Calculated properties

Sr2NiCu in P63/mmc was studied in MACE-MPA-0 (machine-learned potential), where its K0 equals 26 GPa.

tetragonal BaSrPb in P4/nmm (using the BaCaPb cell parameters) was studied in GGA-PBEsol, where its K0 equals 31 GPa.

MnCo4Ni4 in I4/mmm was studied in GGA-PBEsol, where its K0 equals 208 GPa.

CaLaCo4As4 in P4/mmm was studied in r²SCAN, where its K0 equals 96 GPa.

Within SevenNet-0 (machine-learned potential), Al5GaPN2Sb3 in Cm is found to have a K0 of 63 GPa.

Within GGA-PBEsol, Ti4Al3 in P6/mmm is found to have a K0 of 122 GPa.

Within GGA-PBEsol, Ag2B in P63/mmc is found to have a K0 of 128 GPa.

tetragonal TaPd6Bi in P4/mmm was studied in HSE, where its K0 equals 163 GPa.

WV2CN2 in I4/mmm was studied in GGA-PBEsol, where its K0 equals 355 GPa.

Within HSE, Ba2VInAl2S8 in P-42m (on the lattice of Sr2VInAl2S8) is found to have a K0 of 46 GPa.

Within GAM, orthorhombic ordered Mg0.5Cd0.5S0.75Se0.25 in Cmm2 is found to have a K0 of 48 GPa.

Within SevenNet-l3i5 (machine-learned potential), rhombohedral AlMoCo10 in R-3 is found to have a K0 of 204 GPa.

Within DFT-LDA, cubic Ti7AlN2 in Fm-3m is found to have a K0 of 185 GPa.

trigonal La6Co2Pd in P-31m was studied in GGA-PBEsol, where its K0 equals 22 GPa.

Within r²SCAN, tetragonal Zr8FeCoZn2 in I4/mmm is found to have a K0 of 109 GPa.

Within PET-OMat-S (machine-learned potential), hexagonal LiZr3C2 in P63/mmc is found to have a K0 of 64 GPa.